Q: What does RPBE give for diffusion of the interstitial N along the coincidence interface of RhAl(110) with O-terminated α-quartz SiO2(0001) (matched at 10:6 surface cells, rotated by 0°, SiO2 strained by 0.9% and -1.1%) (remark: the same calculation in r2SCAN missed its lab check; an idealized interface; metastable, as the host can rebuild around the defect)?
A: The segregation energy from the same defect in bulk RhAl (negative if bound) is -2.93 eV.

Task: estimate the DFT (PBEsol) result for in-plane migration of the substitutional Cu plus Rh-site vacancy pair along the Σ3 (112)[1-10] symmetric tilt boundary of RhAl with the CsCl structure (remark: not checked against measurements).
Answer: segregation energy from the same defect in bulk RhAl (negative if bound) -0.83 eV